Computed values

DFT-PBEsol gives the (100) ScRuNiSi2 surface in I-4m2, No. 119 (slab thickness = 7.7 Å) a work function of 4.54 eV.

DFT (LDA) gives the (11-20) ScCuIn surface in P63/mmc, No. 194 (slab thickness = 6.7 Å) a work function of 4.45 eV.

DFT (LDA) predicts that the (110) HfAu2Zn surface in Fm-3m, No. 225 (slab thickness = 6.9 Å) has a work function of 4.12 eV.

DFT-PBEsol gives the (010) NiSn2 surface in Pnma, No. 62 (slab thickness = 6.0 Å) a work function of 4.26 eV.

DFT-PBEsol predicts that the (0001) CaAu3Zn3 surface in P63/m, No. 176 (slab thickness = 6.3 Å) has a work function of 3.50 eV.

DFT-PBEsol predicts that the (010) surface of LaYPt2 in Amm2 (5.7 Å film) has a work function of 3.40 eV.

DFT-HSE06 predicts that the (010) Ru3GaAl2 surface in Cmmm, No. 65 (slab thickness = 6.3 Å) has a work function of 4.93 eV.

HISS+SOC gives the (100) Ni2GaGe2 surface in Pmmn, No. 59 (slab thickness = 8.0 Å) (remark: doubtful) a work function of 4.76 eV.

DFT (LDA) predicts that the (10-10) Sc6PtTe2 surface in P-62m, No. 189 (slab thickness = 20.1 Å) has a work function of 2.82 eV.

r2SCAN+SOC predicts that the (001) V2Rh3 surface in Immm, No. 71 (slab thickness = 6.9 Å) has a work function of 4.13 eV.

DFT-r2SCAN predicts that a (110) film of MgAgBi (about 12 Å thick, with Hg for the outermost Ag) has a work function of 4.27 eV.

DFT (LDA) predicts that the (100) surface of Th2NSbO in I-4m2 (8.0 Å film) has a work function of 3.09 eV.